* Mo(CO)4* fragmentation step giving Mo(CO)3* + CO* on an Mo(110) slab: optB88-vdW//rev-vdW-DF2 (remark: this method puts whole depositions too far uphill) reaction energy at infinite separation of the adsorbed species -0.33 eV
* RuCl2(CO)3 + O → RuCl2(CO)2 + CO2 reaction with all species adsorbed on Ru(0001): RPBE//rev-vdW-DF2 (remark: this method puts whole depositions too far uphill) reaction energy at infinite separation of the adsorbed species 0.84 eV